First-principles data

[DD-r²SCAN] zinc oxide, nitrogen–nitrogen complex (N_O–N_O), lowest-energy structure taken separately for each charge (remark: the pair may not be bound; not checked against measurements): relaxation volume of the defect with charge -2, electron chemical potential at the VBM = 2.2 Å3, relaxation volume (charge state -2, electron reservoir at the CBM) = -2.7 Å3, gradient of formation energy against tensile biaxial strain, (001) plane, charge -2, p-type limit (EF at VBM) = -10 meV/%, strain derivative of the defect formation energy for uniaxial stress along [100] (tensile strain positive), charge state -2, EF at the VBM, minimum over defect orientations = -10 meV/%, max. dE_f/dε over orientations (uniaxial stress ∥ [100], tensile ε > 0, q = -2, EF = E_VBM) = 1 meV/%
[harmonic transition-state theory on optB88-vdW//rev-vdW-DF2] formation of CH3* and I* from CH3I* on the Mo/N-terminated β-Mo2N(001) slab (remark: the same calculation in rev-vdW-DF2 missed its lab check on barriers): log10 kf(200 °C) in s⁻¹ = 10.9, log10 kf(300 °C) in s⁻¹ = 11.3, log10 kf(400 °C) in s⁻¹ = 11.6, log10 of the reverse rate coefficient in s⁻¹ per surface site at 300 °C, for unit coverages of the reacting species = -5.7, log10 of the reactive sticking probability at 300 °C = 0.0
[optB88-vdW//r²SCAN+rVV10] clean Ru(0001) surface, inhibitor layer of phenol (bound by phenol → C6H5O* + ½ H2), surface cell area 1.57 nm² (remark: r2SCAN+rVV10 missed its lab check on layers' densities and losses): saturation density of molecules, until sites are exhausted or further molecules bind over 2.0 eV more weakly than the first = 2.5 molecules per nm²
[rev-vdW-DF2] RhCl adsorbed on Rh(111) precovered with 6.0 CO per nm², 1.01 nm² cell: Bader charge on the adsorbate (net) = 0.07 e, adsorption-induced work function change = -0.57 eV, harmonic ν_max of the adsorbate = 288 cm⁻¹
[r²SCAN ΔSCF on r²SCAN+rVV10 geometries] amorphous SiO2 with 4.1 Si-CH3 per nm², C atom (in a molecule with no bond to the surface; bonded to 2 C and Si) of intact adsorbed SiPh(OMe)3, coverage 0.69 per nm² (remark: not checked against measurements; one small patch, and a learned potential made the glass): core-level C 1s binding-energy shift (relative to C bonded to 2 C and Si in gaseous SiPh(OMe)3) = -0.90 eV, initial-state part of the C 1s shift (relative to C bonded to 2 C and Si in gaseous SiPh(OMe)3) = -0.12 eV, final-state (screening) part of the C 1s shift (relative to C bonded to 2 C and Si in gaseous SiPh(OMe)3) = -0.78 eV
[r²SCAN+rVV10] wurtzite Al0.67Sc0.33N with Hf on 6.25% of the cation sites and compensating vacancies on 2.08% of the cation sites, stress-free, one quasi-random Al28Sc16Hf3N48 cell, single domain (remark: not checked against measurements): C11 = 288 GPa, C12 = 151 GPa, C13 = 131 GPa, C33 = 189 GPa, C44 = 103 GPa
[rev-vdW-DF2] atomic oxygen overlayer on the Ni/Si-terminated (010) surface of NiSi (b < a < c setting), supercell area of 1.16 nm²: Φ at 0.9 adsorbates per nm² = 5.08 eV, mean Bader partial charge summed over each adsorbate, at 0.9 adsorbates per square nanometer = -1.57 e, Φ at 3.5 adsorbates per nm² = 5.23 eV, mean Bader partial charge summed over each adsorbate, at 3.5 adsorbates per square nanometer = -1.58 e
[HSE06] interstitial hydrogen in amorphous indium zinc oxide (In:Zn = 1:3), 153-atom model no. 4, EF = E_CBM, chemical potential from ½H2 (remark: a learned potential made the glass; the activation energy is too high, to judge by measurements; the highest saddle's energy is only estimated): E_form,min + E_mig (long-range), charge +1 = 0.20 eV
[r²SCAN+rVV10//rev-vdW-DF2] gaseous AlC2H8N in the saturated vapor over solid Al3(NMe2)3H6, 4 formula units per primitive cell of the P21/c molecular crystal (remark: the same calculation in rev-vdW-DF2 missed its lab check on differences between like compounds; melting and decomposition are ignored): mole fraction x at the 1 Torr vapor-pressure temperature = 1e-08
[PBEsol] a single Cu adatom on Ir(111) (remark: the same calculation in r2SCAN+rVV10 missed its lab check on barriers): lowest-barrier direction's hop activation energy = 0.160 eV
[PBEsol] C54-titanium disilicide, diffusion of the Mn_Ti-V_Ti complex, path: the lowest for long-range travel along one line (remark: a rival form or path lies close; not checked against measurements): volume of migration, defined as +∂Em/∂p = 8.7 Å3, ∂Em/∂ε_biax in the (001) plane, tensile strain positive = -132 meV/%, change in migration barrier per unit tensile strain, uniaxial stress along [100] = -63 meV/%
[HSE06] V_O near the interfaces of a HfO2/SiO2 bilayer on Si(001), 2.6 Å into the amorphous SiO2 from interface 3, the second interface of SiO2 with HfO2, at a site bonded to 1 Hf + 1 Si (remark: one site in one model): total spin magnetization in charge state +1 = 1 μB, min. Si-Hf distance across vacancy (charge state +1) = 3.86 Å, maximum Hirshfeld spin moment on a single atom (Si), charge state +1 = 0.54 μB